DFT results

Compound  Symmetry  Case  Functional  Remark  Result  experiment
ordered Ga0.5Al0.5N  P4/mmm  at p = 5 GPa  GW (G₀W₀@PBEsol)  -  calculated band gap Eg 2.54 eV  -
ReB2-type osmium diboride  -  -  PBE  without LO-TO splitting  highest optical phonon frequency at Γ 712 1/cm  -
AgBiS2 (silver bismuth sulfide)  R-3m  -  HSE06@PBE  -  calculated band gap Eg 1.08 eV  AgBiS2 (cubic distorted rocksalt, Fm-3m): optical gap 0.9 eV (bulk)
Nb2CN  P4/mmm  -  LDA  -  bulk modulus B0 342 GPa  -